Task: estimate the hybrid DFT (HSE06) result for tetragonal ordered Cd$_{0.2}$Zn$_{0.8}$O (I$\bar{4}$).
Answer: a 7.363 angstrom, lattice constant c 4.681 angstrom, density 5.941 g/cm3, average nearest-neighbor distance ⟨d$_{NN}$⟩ 2.000 angstrom and shortest nearest-neighbor distance 1.979 angstrom

Task: estimate the PET-OMAD-S (machine-learned potential) result for tetragonal Ir$_{2}$NbTiY (I$\bar{4}$m2).
Answer: enthalpy of formation -0.63 eV per atom

Task: estimate the DFT (PBEsol) result for a Sb$_{Cu}$ center (site 2 of 3) in monoclinic ZnCu$_{3}$F$_{8}$ (Cm) (1 out of 9).
Answer: density of states N(E) averaged over approximately E$_{F}$ ± 0.4 eV 0.287 states/eV per atom and largest single-site spin moment (m$_{max}$) 0.717 Bohr magnetons

Task: estimate the hybrid DFT (HSE06) result for a slab model of the (0001) surface of Sc$_{3}$YMg$_{3}$ (thickness ≈ 13 Å, indices referred to the ordered cell, Cd substituted for the outermost Mg).
Answer: calculated E$_{gap}$ 0.00 eV